Calculated properties

amorphous mixed oxide of indium, gallium and zinc in the atomic proportions 1:4:1, Ga atom (bonded to 4 O; 3.56 Å from the defect) at an O vacancy with one H 2.5 Å away (charge +1; as H on metal; the missing O was bonded to 3 Ga; the metals nearest to the vacant site are Ga at 1.8 Å, Ga at 2.2 Å, Ga at 2.3 Å, Zn at 2.8 Å and Ga at 3.1 Å)
functional: LAK on r²SCAN geometries
remark: such values missed their lab check; a learned potential made the glass; the sign means little, as η is near 1
quadrupole interaction constant C_Q of the ⁷¹Ga nucleus: -14.3 MHz

amorphous Ga-Zn oxide (Ga:Zn = 2:1), Ga atom (neighbours O at 1.83, 1.85 and 1.94 Å; H at 1.58 Å; nearest metal Ga at 2.95 Å; 1.58 Å from the defect) at interstitial H (charge -1; as H on metal; nearest metals Ga at 1.6 Å, Zn at 2.1 Å, Zn at 2.8 Å, Ga at 2.9 Å and Zn at 3.5 Å)
functional: LAK on r²SCAN geometries
remark: such values missed their lab check; a learned potential made the glass; usually not the lowest form at this charge; includes a lasting rearrangement of the glass; the sign means little, as η is near 1
quadrupole interaction constant C_Q of the ⁷¹Ga nucleus: -15.3 MHz
asymmetry η_Q of the quadrupole coupling tensor: 0.99

amorphous gallium zinc oxide with an atomic Ga:Zn ratio of 5:1, Ga atom (bonded to 4 O; 2.95 Å from the defect) at interstitial H (charge +1; as a hydroxyl; nearest metals Ga at 2.3 Å, Zn at 2.3 Å, Ga at 2.7 Å, Ga at 3.0 Å and Ga at 3.6 Å)
functional: r²SCAN
remark: such values missed their lab check; a learned potential made the glass
quadrupole interaction constant C_Q of the ⁷¹Ga nucleus: 22.0 MHz
asymmetry η_Q of the quadrupole coupling tensor: 0.61

amorphous Ga2O3, Ga atom (bonded to 4 O; 3.29 Å from the defect) at an O vacancy holding one H (charge +1; as H on metal; the missing O was bonded to 3 Ga; nearest metals Ga at 1.9 Å, Ga at 2.2 Å, Ga at 2.2 Å, Ga at 3.2 Å and Ga at 3.4 Å)
functional: LAK on r²SCAN geometries
remark: such values missed their lab check; a learned potential made the glass
quadrupole interaction constant C_Q of the ⁷¹Ga nucleus: 8.6 MHz

amorphous indium gallium oxide with an atomic In:Ga ratio of 1:2, Ga atom (bonded to 4 O at 1.85 to 1.89 Å), defect-free quenched configuration #7
functional: LAK on r²SCAN geometries
remark: such values missed their lab check; a learned potential made the glass
quadrupole interaction constant C_Q of the ⁷¹Ga nucleus: -15.8 MHz

amorphous gallium zinc oxide with an atomic Ga:Zn ratio of 1:1, Ga atom (bonded to 4 O; 3.42 Å from the defect) at interstitial H (charge +1; as a hydroxyl; nearest metals Ga at 2.4 Å, Zn at 2.4 Å, Ga at 2.7 Å, Ga at 2.7 Å and Zn at 2.9 Å)
functional: LAK on r²SCAN geometries
remark: such values missed their lab check; a learned potential made the glass; includes a lasting rearrangement of the glass
quadrupole interaction constant C_Q of the ⁷¹Ga nucleus: 22.6 MHz

amorphous mixed oxide of indium, gallium and zinc in the atomic proportions 2:3:1, Ga atom (neighbours O at 1.85, 1.92, 1.94 and 2.00 Å; H at 1.70 Å; nearest metal Ga at 2.90 Å; 1.7 Å from the defect) at interstitial H (charge -1; as H on metal; nearest metals Ga at 1.7 Å, Zn at 1.8 Å, Ga at 2.7 Å, Ga at 3.1 Å and In at 3.2 Å)
functional: r²SCAN
remark: such values missed their lab check; a learned potential made the glass; usually not the lowest form at this charge
quadrupole interaction constant C_Q of the ⁷¹Ga nucleus: 10.5 MHz
asymmetry η_Q of the quadrupole coupling tensor: 0.60

amorphous indium gallium oxide with an atomic In:Ga ratio of 1:5, Ga atom (bonded to 4 O; 1.62 Å from the defect) at an O vacancy with one H 3.2 Å away (charge -1; as H on metal; the missing O was bonded to 3 Ga; the metals nearest to the vacant site are Ga at 1.6 Å, In at 1.8 Å, Ga at 2.1 Å, Ga at 3.1 Å and Ga at 3.4 Å)
functional: LAK on r²SCAN geometries
remark: such values missed their lab check; a learned potential made the glass; metals trap two of the electrons, and in HSE06 such forms are almost never as stable as charge +1
quadrupole interaction constant C_Q of the ⁷¹Ga nucleus: -21.5 MHz

amorphous In-Ga-Zn oxide (In:Ga:Zn = 1:3:6), Ga atom (bonded to 4 O; 2.96 Å from the defect) at an O vacancy (charge +2; the missing O was bonded to 1 Ga and 3 Zn; nearest metals Zn at 2.0 Å, Zn at 2.5 Å, Zn at 2.8 Å, Zn at 2.8 Å and Ga at 3.0 Å)
functional: LAK on r²SCAN geometries
remark: such values missed their lab check; a learned potential made the glass; includes a lasting rearrangement of the glass
quadrupole interaction constant C_Q of the ⁷¹Ga nucleus: -13.5 MHz

amorphous mixed oxide of indium, gallium and zinc in the atomic proportions 3:2:1, Ga atom (bonded to 4 O; 3.30 Å from the defect) at an O vacancy holding two H (charge 0; as two H on metals; the missing O was bonded to 2 In, 1 Ga and 1 Zn; nearest metals Zn at 1.7 Å, Ga at 2.0 Å, In at 2.8 Å, In at 2.8 Å and In at 3.2 Å)
functional: r²SCAN
remark: such values missed their lab check; a learned potential made the glass; includes a lasting rearrangement of the glass; the sign means little, as η is near 1
quadrupole interaction constant C_Q of the ⁷¹Ga nucleus: 16.8 MHz
asymmetry η_Q of the quadrupole coupling tensor: 0.98

amorphous indium gallium oxide with an atomic In:Ga ratio of 1:1, Ga atom (bonded to 5 O at 1.84 to 2.05 Å), defect-free quenched configuration #6
functional: r²SCAN with semicore states
remark: such values missed their lab check; a learned potential made the glass
quadrupole interaction constant C_Q of the ⁷¹Ga nucleus: 11.8 MHz

amorphous gallium zinc oxide with an atomic Ga:Zn ratio of 1:2, Ga atom (bonded to 4 O; 3.35 Å from the defect) at an O vacancy (charge +2; the missing O was bonded to 2 Ga and 1 Zn; nearest metals Zn at 2.8 Å, Ga at 2.9 Å, Ga at 3.0 Å, Zn at 3.0 Å and Ga at 3.3 Å)
functional: r²SCAN
remark: such values missed their lab check; a learned potential made the glass; includes a lasting rearrangement of the glass
quadrupole interaction constant C_Q of the ⁷¹Ga nucleus: 14.5 MHz
asymmetry η_Q of the quadrupole coupling tensor: 0.25

amorphous gallium zinc oxide with an atomic Ga:Zn ratio of 1:5, Ga atom (bonded to 4 O; 2.53 Å from the defect) at interstitial H (charge -1; as a hydroxyl; nearest metals Ga at 2.2 Å, Ga at 2.5 Å, Zn at 2.6 Å, Zn at 2.6 Å and Zn at 2.9 Å)
functional: r²SCAN
remark: such values missed their lab check; a learned potential made the glass; it may ionize in a larger cell; metals trap two of the electrons, and in HSE06 such forms are almost never as stable as charge +1
quadrupole interaction constant C_Q of the ⁷¹Ga nucleus: -18.4 MHz
asymmetry η_Q of the quadrupole coupling tensor: 0.35

amorphous indium gallium oxide with an atomic In:Ga ratio of 3:1, Ga atom (bonded to 4 O at 1.82 to 1.94 Å), defect-free quenched configuration #8
functional: LAK on r²SCAN geometries
remark: such values missed their lab check; a learned potential made the glass
quadrupole interaction constant C_Q of the ⁷¹Ga nucleus: 17.6 MHz

amorphous mixed oxide of indium, gallium and zinc in the atomic proportions 4:1:1, Ga atom (bonded to 5 O; 3.99 Å from the defect) at an O vacancy holding one H (charge +1; as H on metal; the missing O was bonded to 3 In; nearest metals In at 2.1 Å, In at 2.2 Å, In at 2.9 Å, In at 3.7 Å and In at 3.7 Å)
functional: r²SCAN
remark: such values missed their lab check; a learned potential made the glass
quadrupole interaction constant C_Q of the ⁷¹Ga nucleus: 18.1 MHz
asymmetry η_Q of the quadrupole coupling tensor: 0.85